We ran r2SCAN+U on thortveitite-type Cu2As2O7 and found that its density is 4.79 g/cm³ and its energy above competing phases is 15 meV/atom. Experimentally, Cu2As2O7 (monoclinic) has a density of 4.67 g/cm³.